Relaxed structures from a DFT study of these cases:
- C on O's site with added H near the interface of amorphous Al2O3 on bixbyite In2O3(001)
- C on O's site near the interface of amorphous Al2O3 on bixbyite In2O3(001)

They can include metastable forms and reference structures, such as a clean host or a free molecule. Learned potentials proposed many of the starting structures, and made any amorphous part.

A periodic cell (Al44CIn48O137, charge +3, net moment 1 μB), relaxed in r2SCAN:
230
Lattice="10.1571 0 0 0 10.1571 0 0 0 26.5713" pbc="T T T"
O 6.537 4.071 0.091
O 1.995 4.553 0.283
O 3.904 9.483 0.335
In 2.702 7.786 0.926
In 0.233 9.846 1.037
In 7.905 2.719 1.087
In 0.104 4.99 1.056
In 7.614 7.775 1.121
In 5.316 0.591 1.223
In 2.727 2.805 1.213
In 5.36 5.451 1.236
O 9.339 1.261 2.07
O 1.217 6.456 2.133
O 6.328 9.12 2.122
O 4.224 4.054 2.214
O 4.021 6.815 2.328
O 1.74 9.187 2.392
O 3.689 1.359 2.525
O 8.765 4.155 2.46
O 6.803 6.362 2.507
O 9.088 8.681 2.451
O 6.531 1.768 2.604
O 1.405 3.647 2.677
In 7.847 0.146 3.281
In 2.671 5.271 3.282
In 9.994 2.697 3.635
In 0.5 7.792 3.61
In 5.53 7.786 3.632
In 4.94 2.698 3.721
In 2.68 0.181 3.942
In 7.814 5.254 4.012
O 4.029 8.761 4.749
O 8.758 1.29 4.842
O 1.365 1.726 4.806
O 6.454 3.714 4.797
O 9.127 6.842 4.778
O 6.814 9.228 4.84
O 3.673 4.172 4.89
O 1.753 6.384 4.879
O 9.219 4.061 5.235
O 6.342 6.474 5.218
O 1.27 9.139 5.185
O 4.115 1.367 5.259
In 0.175 0.525 6.16
In 2.699 2.73 6.164
In 7.787 2.725 6.156
In 5.237 4.932 6.172
In 0.167 5.628 6.162
In 2.686 7.828 6.167
In 7.779 7.81 6.153
In 5.247 9.997 6.154
O 6.347 1.393 7.156
O 1.275 4.093 7.153
O 4.124 6.478 7.154
O 9.225 9.148 7.158
O 6.805 4.158 7.53
O 8.759 6.401 7.538
O 1.727 1.324 7.57
O 9.119 1.767 7.589
O 6.444 8.784 7.602
O 3.666 9.233 7.562
O 4.018 3.685 7.662
O 1.371 6.895 7.659
In 7.794 0.198 8.3
In 2.698 5.291 8.307
In 0.463 2.773 8.663
In 5.598 2.75 8.693
In 4.915 7.798 8.674
In 9.961 7.821 8.722
In 7.773 5.28 9.035
In 2.691 0.215 9.072
O 6.438 6.856 9.838
O 6.888 1.34 9.876
O 9.105 3.702 9.859
O 1.666 4.287 9.898
O 3.699 6.332 9.914
O 8.721 9.261 9.905
O 4.069 1.756 9.956
O 1.334 8.821 10.011
O 1.246 1.48 10.301
O 6.35 4.087 10.293
O 9.202 6.479 10.31
O 4.089 9.149 10.326
In 5.403 0.466 11.089
In 2.682 2.927 11.103
In 2.709 7.699 11.146
In 0.043 10.127 11.194
In 7.755 2.771 11.271
In 0.105 4.934 11.268
In 5.274 5.627 11.262
In 7.78 7.794 11.259
O 4.127 4.035 12.23
O 6.366 9.14 12.207
O 1.235 6.557 12.31
O 9.126 1.41 12.387
O 3.15 1.137 12.598
O 6.274 1.796 12.588
O 8.73 4.153 12.629
O 6.778 6.396 12.621
O 9.254 8.778 12.605
C 2.361 0.232 12.718
O 1.365 3.731 12.684
O 3.987 6.908 12.676
In 7.723 0.099 13.43
In 2.668 5.361 13.465
In 10.023 2.776 13.899
In 4.997 2.908 13.87
In 0.219 7.52 13.936
In 5.506 7.716 13.957
In 7.782 5.271 14.162
O 3.67 4.218 14.856
O 8.698 6.957 14.944
O 6.909 9.009 14.907
In 2.338 9.908 14.934
O 6.673 3.577 15.106
O 1.853 6.626 15.099
O 4.154 8.956 15.111
O 8.534 1.154 15.201
O 5.609 1.313 15.207
O 0.977 1.513 15.197
O 5.954 6.053 15.243
O 0.513 9.136 15.19
O 9.296 4.158 15.295
Al 7.114 1.985 15.81
Al 7.896 8.114 16.025
Al 4.774 0.102 16.151
Al 9.859 0.287 16.162
O 3.218 0.986 16.436
O 1.522 3.851 16.427
Al 6.066 4.74 16.367
Al 3.135 4.583 16.487
Al 1.8 2.052 16.813
Al 10.071 4.651 16.774
Al 1.636 6.969 16.838
O 8.992 9.087 17.046
O 4.692 3.905 17.157
O 0.029 6.362 17.236
O 7.513 4.8 17.434
O 6.98 7.486 17.355
O 0.519 1.051 17.609
O 7.23 2.013 17.55
O 2.884 5.938 17.605
O 5.626 9.835 17.58
O 1.446 8.403 17.893
O 2.443 2.791 18.449
O 9.73 3.808 18.358
Al 7.61 6.265 18.441
Al 9.826 8.158 18.408
Al 7.976 3.331 18.514
Al 5.844 8.223 18.612
Al 6.504 0.749 18.746
Al 4.19 3.102 18.665
O 4.11 7.915 18.894
Al 2.581 8.675 19.275
Al 0.739 0.69 19.361
O 4.981 1.69 19.382
Al 1.084 3.571 19.407
O 6.207 6.541 19.415
Al 3.353 6.161 19.454
O 8.898 6.952 19.466
O 6.814 9.353 19.63
O 2.445 0.217 19.72
O 6.868 3.867 19.734
O 4.277 4.512 19.687
O 9.763 9.499 19.663
O 7.722 1.446 19.979
O 0.336 2.179 20.244
O 1.865 4.896 20.223
O 2.074 7.308 20.243
Al 5.958 5.294 20.64
Al 8.232 9.809 20.701
Al 3.962 0.954 20.808
Al 6.529 2.542 20.965
O 4.289 6.267 21.197
Al 8.586 6.776 21.293
O 3.13 2.446 21.504
Al 3.738 4.197 21.471
Al 1.667 6.165 21.641
O 5.584 1.198 21.745
Al 9.335 2.267 21.665
O 7.337 5.652 21.738
O 5.477 3.928 21.825
O 7.91 8.358 21.822
O 3.752 9.49 21.768
O 9.173 0.529 22.031
O 10.069 6.104 22.015
O 7.809 2.947 22.107
Al 4.012 7.716 22.211
O 0.197 3.4 22.56
O 2.525 4.666 22.676
O 2.408 7.357 22.839
O 1.502 0.97 22.93
Al 1.874 2.851 22.851
Al 6.975 4.224 23.118
Al 2.942 10.147 23.205
Al 0.026 0.06 23.414
Al 9.977 4.964 23.438
Al 6.964 8.285 23.375
Al 5.754 1.172 23.502
O 5.239 7.737 23.491
O 0.126 8.556 23.946
O 6.925 10.014 23.993
O 4.118 0.927 24.109
O 6.199 2.725 24.162
O 8.455 4.657 24.191
O 6.147 5.394 24.167
O 7.973 7.353 24.446
Al 1.771 7.704 24.537
O 1.727 3.148 24.623
O 0.89 5.875 24.568
O 2.506 9.354 24.658
O 9.525 1.063 24.777
Al 4.86 6.368 24.891
Al 2.368 4.888 25.172
O 4.146 4.6 25.321
Al 7.502 5.771 25.294
Al 7.956 0.365 25.376
O 3.159 6.817 25.431
Al 9.467 7.767 25.398
Al 0.506 2.259 25.572
Al 5.309 3.285 25.573
Al 3.251 0.484 25.747
O 6.041 6.757 26.286
O 0.899 8.075 26.32
O 8.636 9.156 26.299
O 4.256 2.023 26.422
O 1.623 1.177 26.527
O 6.973 1.197 26.507
O 9.633 3.245 26.547
O 8.815 6.344 26.553

A periodic cell (Al44CIn48O137, charge +3, net moment 1 μB), relaxed in r2SCAN:
230
Lattice="10.1571 0 0 0 10.1571 0 0 0 26.5713" pbc="T T T"
O 6.532 4.055 0.114
O 1.996 4.555 0.288
O 3.901 9.482 0.344
In 2.699 7.786 0.938
In 0.229 9.85 1.049
In 7.9 2.712 1.103
In 0.101 4.984 1.061
In 7.612 7.772 1.126
In 5.311 0.587 1.234
In 2.72 2.802 1.218
In 5.356 5.443 1.235
O 9.329 1.256 2.092
O 1.204 6.457 2.136
O 6.322 9.113 2.131
O 4.217 4.05 2.217
O 4.015 6.806 2.329
O 1.727 9.181 2.405
O 3.676 1.352 2.531
O 8.757 4.154 2.474
O 6.796 6.358 2.515
O 9.078 8.678 2.459
O 6.522 1.758 2.618
O 1.391 3.642 2.679
In 7.835 0.138 3.297
In 2.66 5.265 3.277
In 9.98 2.695 3.649
In 0.479 7.784 3.618
In 5.516 7.776 3.635
In 4.926 2.693 3.726
In 2.654 0.178 3.953
In 7.791 5.245 4.026
O 4.001 8.744 4.746
O 1.336 1.715 4.814
O 6.435 3.707 4.806
O 9.1 6.842 4.801
O 8.737 1.281 4.87
O 3.654 4.167 4.888
O 1.729 6.373 4.87
O 6.796 9.216 4.851
O 6.314 6.465 5.231
O 1.235 9.127 5.204
O 4.089 1.359 5.258
O 9.2 4.053 5.255
In 5.214 9.98 6.144
In 0.141 0.511 6.189
In 2.678 2.729 6.159
In 7.763 2.714 6.174
In 5.205 4.925 6.188
In 0.149 5.627 6.165
In 2.659 7.801 6.167
In 7.741 7.799 6.179
O 6.304 1.383 7.143
O 1.267 4.105 7.153
O 4.083 6.462 7.182
O 9.17 9.147 7.218
O 1.691 1.325 7.549
O 6.776 4.132 7.53
O 3.627 9.226 7.541
O 8.728 6.385 7.566
O 6.385 8.765 7.614
O 9.082 1.749 7.651
O 3.99 3.687 7.656
O 1.334 6.867 7.655
In 7.689 0.191 8.318
In 2.669 5.274 8.372
In 0.463 2.826 8.643
In 5.54 2.719 8.697
In 4.822 7.813 8.697
In 9.934 7.786 8.733
In 2.669 0.206 9.035
In 7.741 5.248 9.033
O 6.358 6.819 9.79
O 6.769 1.297 9.911
O 3.994 1.742 9.902
O 9.086 3.702 9.868
O 1.255 8.844 9.949
O 1.681 4.231 9.971
O 3.584 6.403 9.956
O 8.608 9.213 9.958
O 1.245 1.523 10.224
O 6.307 4.094 10.26
O 9.166 6.493 10.381
O 4.002 9.145 10.357
In 10.027 0.229 10.892
In 5.169 0.52 11.242
In 7.676 2.775 11.234
In 5.193 5.617 11.223
In 7.62 7.76 11.196
In 2.669 2.747 11.264
In 0.103 4.905 11.307
In 2.594 7.764 11.253
O 4.131 4.03 12.166
O 6.38 9.175 12.194
O 8.979 1.321 12.371
O 1.222 6.402 12.547
O 6.266 1.873 12.57
O 8.688 4.105 12.618
O 6.735 6.396 12.591
C 0.612 9.097 12.553
O 1.317 3.628 12.699
O 3.962 6.899 12.67
O 9.72 8.514 12.736
O 3.495 1.253 12.805
In 2.77 5.206 13.358
In 7.408 0.307 13.534
In 4.838 2.703 13.867
In 9.945 2.739 13.875
In 5.461 7.708 13.949
In 7.761 5.267 14.123
In 2.525 0.177 14.344
In 0.567 7.187 14.463
O 3.731 4.168 14.819
O 8.76 6.961 14.848
O 6.954 8.934 14.846
O 4.131 9.077 14.92
O 5.831 1.191 15.14
O 1.027 1.542 15.099
O 6.67 3.565 15.096
O 0.929 9.156 15.071
O 8.631 1.172 15.189
O 9.328 4.192 15.266
O 6.007 6.094 15.261
O 2.283 6.375 15.425
Al 7.217 2.033 15.827
Al 10.085 0.246 16.03
Al 7.961 8.094 15.961
Al 4.777 0.108 16.076
O 3.344 1.173 16.203
Al 6.069 4.728 16.335
O 1.582 3.861 16.413
Al 3.119 4.783 16.365
Al 10.142 4.632 16.741
Al 1.906 2.089 16.752
O 9.174 9.046 16.865
O 4.665 4.002 17.134
O 0.136 6.373 17.072
Al 1.794 6.964 17.079
O 7.524 4.829 17.417
O 7.079 7.569 17.359
O 0.642 1.036 17.522
O 5.592 9.857 17.548
O 7.258 2.048 17.561
O 2.935 5.875 17.814
O 1.462 8.398 18.037
O 9.767 3.855 18.341
Al 7.632 6.293 18.421
Al 9.825 8.255 18.394
O 2.453 2.773 18.463
Al 8.005 3.384 18.504
Al 4.184 3.166 18.626
Al 5.862 8.257 18.591
Al 6.482 0.787 18.728
O 4.137 7.957 18.931
Al 0.783 0.741 19.296
O 4.983 1.739 19.361
Al 1.124 3.596 19.407
O 6.224 6.557 19.385
O 8.954 6.98 19.419
Al 2.621 8.695 19.399
Al 3.443 6.172 19.546
O 6.826 9.388 19.593
O 9.74 9.592 19.602
O 2.463 0.251 19.747
O 6.922 3.901 19.745
O 4.323 4.505 19.74
O 7.713 1.46 19.985
O 0.338 2.203 20.211
O 1.895 4.877 20.298
O 2.154 7.302 20.336
Al 6.001 5.313 20.644
Al 8.231 9.865 20.683
Al 3.981 0.987 20.801
Al 6.562 2.564 20.965
O 4.372 6.287 21.228
Al 8.626 6.805 21.275
O 3.156 2.449 21.542
Al 3.781 4.178 21.506
O 5.602 1.215 21.736
Al 9.369 2.287 21.658
O 7.378 5.686 21.729
Al 1.702 6.147 21.695
O 5.527 3.938 21.845
O 7.931 8.387 21.792
O 3.763 9.498 21.763
O 9.198 0.548 22.02
O 10.093 6.124 22.023
O 7.842 2.958 22.116
Al 4.038 7.729 22.233
O 0.229 3.421 22.558
O 2.586 4.668 22.729
O 1.512 0.981 22.94
Al 1.896 2.857 22.874
O 2.449 7.348 22.88
Al 6.99 4.222 23.131
Al 2.955 0.004 23.204
Al 0.034 0.072 23.413
Al 9.981 4.977 23.441
Al 6.989 8.3 23.358
Al 5.769 1.181 23.496
O 5.265 7.761 23.508
O 0.143 8.568 23.948
O 6.946 10.027 23.982
O 4.136 0.933 24.11
O 6.212 2.729 24.172
O 8.465 4.663 24.2
O 6.159 5.407 24.166
O 7.994 7.367 24.434
O 1.735 3.145 24.643
O 0.904 5.877 24.57
Al 1.79 7.713 24.555
O 2.522 9.364 24.657
O 9.528 1.07 24.779
Al 4.873 6.377 24.901
Al 2.383 4.888 25.177
O 4.165 4.606 25.346
Al 7.516 5.796 25.285
Al 7.96 0.371 25.38
Al 9.479 7.781 25.399
O 3.175 6.823 25.453
Al 0.507 2.259 25.582
Al 5.315 3.276 25.587
Al 3.257 0.485 25.752
O 6.061 6.757 26.292
O 0.909 8.083 26.321
O 8.642 9.162 26.305
O 4.253 2.018 26.427
O 1.621 1.173 26.538
O 6.97 1.191 26.515
O 9.63 3.237 26.561
O 8.823 6.354 26.551

A periodic cell (Al44CIn48O137, charge +3, net moment 1 μB), relaxed in r2SCAN:
230
Lattice="10.1571 0 0 0 10.1571 0 0 0 26.5713" pbc="T T T"
O 6.536 4.077 0.09
O 1.989 4.562 0.28
O 3.898 9.486 0.334
In 2.696 7.789 0.924
In 0.228 9.849 1.034
In 7.9 2.722 1.085
In 0.099 4.995 1.052
In 7.608 7.778 1.117
In 5.311 0.594 1.221
In 2.721 2.812 1.208
In 5.351 5.453 1.229
O 9.335 1.263 2.069
O 1.211 6.457 2.135
O 6.322 9.122 2.117
O 4.219 4.057 2.212
O 4.013 6.815 2.323
O 9.082 8.683 2.448
O 1.733 9.189 2.388
O 3.682 1.362 2.52
O 8.763 4.156 2.458
O 6.797 6.362 2.502
O 6.526 1.769 2.603
O 1.402 3.647 2.676
In 7.843 0.147 3.277
In 2.666 5.272 3.28
In 9.991 2.697 3.633
In 0.493 7.794 3.606
In 5.526 7.784 3.624
In 4.933 2.698 3.716
In 2.674 0.182 3.936
In 7.808 5.252 4.006
O 4.022 8.759 4.732
O 8.755 1.288 4.841
O 1.36 1.727 4.812
O 6.449 3.711 4.792
O 9.124 6.838 4.772
O 6.811 9.226 4.832
O 3.666 4.17 4.888
O 1.746 6.382 4.88
O 9.215 4.059 5.231
O 6.338 6.471 5.213
O 1.264 9.14 5.178
O 4.107 1.368 5.252
In 7.784 2.724 6.15
In 7.779 7.805 6.142
In 5.238 9.993 6.138
In 0.174 0.524 6.16
In 2.695 2.727 6.166
In 5.234 4.926 6.165
In 0.163 5.623 6.159
In 2.68 7.829 6.159
O 6.338 1.391 7.143
O 4.114 6.468 7.141
O 1.269 4.089 7.154
O 9.228 9.142 7.152
O 6.804 4.154 7.525
O 8.759 6.393 7.533
O 3.655 9.233 7.528
O 1.721 1.323 7.591
O 9.118 1.764 7.588
O 6.442 8.777 7.579
O 4.016 3.678 7.659
O 1.373 6.899 7.671
In 7.781 0.193 8.271
In 2.694 5.282 8.305
In 4.925 7.777 8.644
In 5.597 2.747 8.69
In 0.461 2.768 8.672
In 9.956 7.81 8.72
In 7.776 5.268 9.032
In 2.706 0.203 9.071
O 6.443 6.838 9.828
O 6.898 1.337 9.859
O 9.103 3.691 9.868
O 1.658 4.269 9.895
O 3.701 6.304 9.908
O 8.687 9.235 9.873
O 4.069 1.754 9.96
O 1.334 8.843 10.059
O 4.143 9.099 10.229
O 1.256 1.461 10.346
O 6.348 4.078 10.29
O 9.205 6.471 10.309
In 5.418 0.432 11.05
In 2.685 2.927 11.106
In 2.737 7.696 11.124
In 10.113 10.144 11.135
In 7.739 2.774 11.284
In 0.107 4.928 11.273
In 5.276 5.62 11.26
In 7.77 7.771 11.266
O 3.161 0.444 12.246
O 4.11 4.056 12.215
O 6.361 9.124 12.202
O 1.245 6.551 12.301
O 9.124 1.413 12.384
O 6.283 1.771 12.579
O 8.733 4.159 12.637
O 6.766 6.387 12.626
O 9.252 8.784 12.576
O 1.373 3.708 12.694
O 3.987 6.934 12.674
C 3.294 1.054 13.267
In 7.702 0.112 13.427
In 2.673 5.373 13.462
In 4.914 2.832 13.868
In 10.004 2.792 13.91
In 0.235 7.54 13.924
In 5.485 7.732 13.973
In 7.772 5.277 14.17
O 3.701 4.284 14.863
O 8.718 6.966 14.929
O 6.91 9.006 14.897
In 2.349 10.07 14.962
O 6.638 3.58 15.085
O 1.844 6.642 15.101
O 4.115 8.989 15.137
O 0.539 9.246 15.055
O 8.529 1.179 15.186
O 5.618 1.297 15.243
O 0.953 1.593 15.263
O 9.287 4.174 15.315
O 5.976 6.093 15.271
Al 7.109 2.004 15.811
Al 7.904 8.115 16.011
Al 9.864 0.325 16.147
Al 4.757 0.12 16.198
Al 6.045 4.739 16.351
O 3.224 1.037 16.535
O 1.532 3.893 16.458
Al 3.143 4.62 16.487
Al 10.076 4.682 16.784
Al 1.656 6.993 16.837
Al 1.787 2.097 16.876
O 9.042 9.083 16.99
O 4.68 3.913 17.165
O 0.042 6.394 17.247
O 7.494 4.812 17.427
O 7.009 7.523 17.37
O 0.502 1.067 17.628
O 7.238 2.023 17.554
O 2.903 5.972 17.609
O 5.63 9.84 17.602
O 1.457 8.433 17.877
O 9.725 3.841 18.369
Al 7.602 6.273 18.439
Al 9.833 8.154 18.389
O 2.423 2.816 18.494
Al 7.97 3.353 18.508
Al 5.849 8.238 18.622
Al 4.176 3.116 18.674
Al 6.504 0.763 18.759
O 4.113 7.942 18.91
Al 2.578 8.696 19.273
Al 0.723 0.699 19.373
O 4.975 1.706 19.389
Al 1.066 3.594 19.437
O 6.196 6.547 19.408
Al 3.366 6.19 19.459
O 8.894 6.954 19.464
O 6.812 9.364 19.644
O 2.432 0.233 19.733
O 6.866 3.877 19.735
O 4.272 4.53 19.692
O 9.752 9.498 19.652
O 7.717 1.453 19.992
O 2.065 7.323 20.233
O 0.317 2.191 20.253
O 1.863 4.909 20.251
Al 5.952 5.301 20.637
Al 8.232 9.814 20.705
Al 3.953 0.969 20.813
Al 6.522 2.552 20.967
O 4.284 6.285 21.201
Al 8.581 6.783 21.288
O 3.122 2.462 21.511
Al 3.726 4.215 21.476
Al 1.661 6.185 21.641
O 5.574 1.211 21.75
Al 9.324 2.276 21.673
O 7.33 5.662 21.735
O 5.469 3.94 21.826
O 7.91 8.364 21.826
O 3.747 9.503 21.771
O 9.173 0.534 22.033
O 10.063 6.115 22.016
O 7.8 2.956 22.113
Al 4.008 7.732 22.215
O 0.192 3.41 22.565
O 2.527 4.68 22.699
O 2.401 7.374 22.836
O 1.497 0.98 22.934
Al 1.869 2.862 22.857
Al 6.966 4.234 23.118
Al 2.936 0 23.208
Al 0.024 0.066 23.416
Al 9.97 4.976 23.438
Al 6.961 8.292 23.375
Al 5.748 1.18 23.504
O 5.234 7.748 23.495
O 0.121 8.562 23.948
O 6.921 10.022 23.992
O 4.114 0.933 24.114
O 6.191 2.734 24.163
O 8.447 4.665 24.19
O 6.139 5.403 24.166
O 7.967 7.359 24.448
Al 1.764 7.712 24.536
O 1.725 3.153 24.629
O 0.881 5.886 24.57
O 2.498 9.362 24.659
O 9.52 1.068 24.778
Al 4.855 6.378 24.892
Al 2.365 4.896 25.166
O 4.145 4.609 25.337
Al 7.495 5.777 25.293
Al 7.952 0.369 25.375
O 3.153 6.824 25.425
Al 9.463 7.769 25.397
Al 0.501 2.264 25.572
Al 5.305 3.29 25.576
Al 3.245 0.489 25.748
O 6.037 6.765 26.286
O 0.895 8.079 26.321
O 8.632 9.16 26.298
O 4.252 2.028 26.423
O 1.618 1.181 26.529
O 6.968 1.201 26.506
O 9.628 3.249 26.546
O 8.81 6.348 26.553

A periodic cell (Al44CIn48O137, charge +3, net moment 1 μB), relaxed in r2SCAN:
230
Lattice="10.1571 0 0 0 10.1571 0 0 0 26.5713" pbc="T T T"
O 6.52 4.068 0.089
O 1.976 4.55 0.281
O 3.885 9.48 0.333
In 2.683 7.784 0.925
In 0.214 9.843 1.035
In 7.886 2.715 1.087
In 0.085 4.987 1.054
In 7.596 7.771 1.117
In 5.297 0.588 1.222
In 2.708 2.802 1.211
In 5.341 5.446 1.232
O 9.322 1.258 2.071
O 1.198 6.452 2.131
O 6.31 9.116 2.116
O 4.207 4.049 2.211
O 4.002 6.809 2.321
O 9.07 8.677 2.448
O 1.72 9.185 2.389
O 3.67 1.355 2.523
O 8.748 4.151 2.459
O 6.786 6.357 2.503
O 6.512 1.764 2.604
O 1.388 3.641 2.676
In 7.83 0.142 3.279
In 2.653 5.266 3.277
In 9.977 2.692 3.636
In 0.48 7.788 3.607
In 5.513 7.78 3.625
In 4.921 2.694 3.721
In 2.66 0.179 3.941
In 7.795 5.248 4.01
O 4.009 8.755 4.731
O 8.741 1.285 4.844
O 1.347 1.726 4.818
O 6.437 3.708 4.797
O 9.111 6.834 4.775
O 6.797 9.222 4.832
O 3.655 4.169 4.888
O 1.735 6.378 4.873
O 9.204 4.055 5.234
O 6.323 6.468 5.214
O 1.25 9.136 5.18
O 4.092 1.367 5.258
In 7.763 7.802 6.146
In 5.225 9.99 6.141
In 0.16 0.521 6.164
In 2.682 2.733 6.171
In 7.773 2.721 6.156
In 5.219 4.927 6.172
In 0.154 5.619 6.162
In 2.669 7.82 6.158
O 6.325 1.389 7.147
O 1.26 4.09 7.164
O 4.103 6.467 7.157
O 9.21 9.141 7.154
O 6.793 4.152 7.529
O 8.744 6.392 7.534
O 3.64 9.23 7.522
O 1.706 1.326 7.596
O 9.107 1.76 7.596
O 6.425 8.775 7.583
O 4.004 3.688 7.662
O 1.356 6.886 7.655
In 7.765 0.189 8.277
In 2.682 5.293 8.331
In 5.581 2.749 8.691
In 0.457 2.764 8.677
In 4.9 7.786 8.659
In 9.949 7.807 8.715
In 7.762 5.271 9.033
In 2.694 0.197 9.061
O 6.42 6.835 9.829
O 6.89 1.347 9.864
O 4.054 1.756 9.947
O 9.102 3.695 9.864
O 1.663 4.243 9.907
O 3.655 6.351 9.943
O 8.664 9.23 9.88
O 1.311 8.83 10.01
O 4.143 9.135 10.23
O 6.335 4.082 10.295
O 9.192 6.47 10.307
O 1.262 1.431 10.376
In 5.41 0.457 11.065
In 2.673 2.888 11.128
In 10.111 10.113 11.137
In 2.731 7.782 11.204
In 7.744 2.776 11.273
In 0.112 4.935 11.266
In 5.245 5.62 11.254
In 7.753 7.767 11.26
O 4.118 3.995 12.231
O 6.353 9.127 12.204
O 1.232 6.546 12.314
O 9.116 1.399 12.379
O 3.466 0.744 12.505
O 6.292 1.792 12.59
O 8.734 4.154 12.629
O 6.764 6.378 12.62
O 9.245 8.774 12.588
O 1.368 3.702 12.692
O 3.998 6.873 12.69
C 2.743 9.955 12.688
In 7.703 0.096 13.426
In 2.654 5.351 13.464
In 10 2.776 13.893
In 5.006 2.908 13.867
In 0.219 7.522 13.931
In 5.487 7.712 13.966
In 7.777 5.274 14.162
O 3.67 4.222 14.854
O 8.691 6.966 14.936
O 6.888 9.008 14.908
In 2.292 9.988 14.911
O 6.667 3.576 15.11
O 1.839 6.616 15.104
O 4.106 8.98 15.088
O 8.518 1.153 15.198
O 5.59 1.313 15.206
O 0.957 1.538 15.202
O 5.949 6.055 15.25
O 0.493 9.155 15.172
O 9.289 4.165 15.296
Al 7.098 1.98 15.811
Al 7.88 8.112 16.022
Al 4.742 0.105 16.146
Al 9.834 0.286 16.167
O 3.198 1.011 16.435
O 1.513 3.864 16.434
Al 6.053 4.738 16.369
Al 3.125 4.598 16.48
Al 1.778 2.07 16.826
Al 10.06 4.662 16.776
Al 1.628 6.979 16.837
O 8.977 9.083 17.043
O 4.676 3.909 17.159
O 0.018 6.373 17.241
O 7.5 4.801 17.435
O 6.965 7.489 17.354
O 7.215 2.012 17.55
O 0.498 1.056 17.608
O 2.875 5.948 17.605
O 5.599 9.837 17.573
O 1.431 8.412 17.89
O 9.716 3.813 18.357
Al 7.59 6.266 18.442
Al 9.812 8.15 18.405
O 2.421 2.792 18.459
Al 7.96 3.332 18.513
Al 5.824 8.225 18.608
Al 6.481 0.749 18.742
Al 4.17 3.106 18.664
O 4.092 7.921 18.897
Al 2.562 8.679 19.276
Al 0.717 0.69 19.36
O 4.96 1.691 19.379
Al 1.063 3.573 19.413
O 6.184 6.54 19.411
Al 3.339 6.166 19.454
O 8.878 6.95 19.466
O 6.794 9.354 19.623
O 2.424 0.22 19.72
O 6.849 3.866 19.731
O 4.257 4.514 19.688
O 9.743 9.496 19.659
O 7.701 1.444 19.977
O 0.312 2.179 20.244
O 1.846 4.897 20.228
O 2.054 7.309 20.24
Al 5.939 5.293 20.637
Al 8.212 9.809 20.697
Al 3.941 0.955 20.807
Al 6.51 2.542 20.962
O 4.27 6.269 21.197
Al 8.566 6.776 21.292
O 3.11 2.448 21.504
Al 3.718 4.199 21.471
Al 1.648 6.167 21.64
O 5.564 1.198 21.743
Al 9.315 2.266 21.666
O 7.317 5.651 21.734
O 5.457 3.927 21.823
O 7.889 8.358 21.818
O 3.732 9.49 21.765
O 9.154 0.527 22.028
O 10.049 6.104 22.014
O 7.789 2.947 22.105
Al 3.993 7.717 22.211
O 0.179 3.4 22.559
O 2.507 4.667 22.68
O 2.389 7.358 22.837
O 1.482 0.969 22.928
Al 1.855 2.851 22.851
Al 6.955 4.223 23.116
Al 2.921 10.147 23.203
Al 0.007 0.059 23.412
Al 9.958 4.964 23.436
Al 6.945 8.285 23.373
Al 5.734 1.171 23.5
O 5.22 7.737 23.49
O 0.107 8.554 23.944
O 6.905 10.014 23.991
O 4.098 0.927 24.107
O 6.179 2.724 24.159
O 8.435 4.656 24.188
O 6.127 5.393 24.164
O 7.954 7.352 24.443
Al 1.752 7.702 24.535
O 1.709 3.146 24.623
O 0.87 5.874 24.567
O 2.487 9.352 24.656
O 9.505 1.062 24.774
Al 4.841 6.366 24.89
Al 2.35 4.887 25.171
O 4.129 4.598 25.323
Al 7.483 5.771 25.29
Al 7.937 0.363 25.374
O 3.14 6.814 25.428
Al 9.449 7.765 25.395
Al 0.487 2.257 25.57
Al 5.291 3.282 25.572
Al 3.232 0.481 25.745
O 6.024 6.755 26.283
O 0.881 8.073 26.317
O 8.618 9.154 26.296
O 4.237 2.019 26.42
O 1.604 1.174 26.525
O 6.954 1.195 26.506
O 9.614 3.242 26.545
O 8.796 6.342 26.55
